Computed values

Crystal  System  Functional  Remark  Result
oxidative addition of HF to Rh(acac)(CO) to form RhH(acac)F(CO) in the gas phase  acac: acetylacetonate  r2SCAN-D4//ωB97X-D3(BJ)  the same calculation in ωB97M-V missed its lab check on transition metals' reaction enthalpies; a species has a lower, rearranged form  H(products) − H(reactants) at 298 K -77.8 kJ/mol
Nb substituting for Rh at the Σ3 (112)[1-10] symmetric tilt grain boundary in CsCl-type RhAl  one solute atom per 0.87 nm²  PBEsol  not checked against measurements  Rice-Wang change in work of separation per solute atom, solute at its most stable site on either fracture surface (negative if embrittling) 0.21 eV
amorphous ternary oxide containing indium and zinc in a mole ratio of 5 to 1  O atom (bonded to 4 In; 2.98 Å from the defect) at an O vacancy holding two H (charge +2; as one H on metal and a hydroxyl; the missing O was bonded to 3 In; nearest metals In at 2.0 Å, In at 2.3 Å, In at 2.7 Å, Zn at 2.8 Å and In at 3.5 Å)  LAK on r2SCAN geometries  such values missed their lab check; a learned potential made the glass  C_Q(¹⁷O) 1.86 MHz
F-covered Pd(111) at a coverage of 3.8 F atoms/nm², starting from the clean surface  removal of one surface atom as Pd(g), lateral cell area of 0.79 nm²  r2SCAN+rVV10  not checked against measurements; an upper bound; its electronic state is in doubt; r2SCAN+rVV10's magnetism here may be an artefact  E_rem, lowest value among the sites found, any ligands sourced from the surface 5.17 eV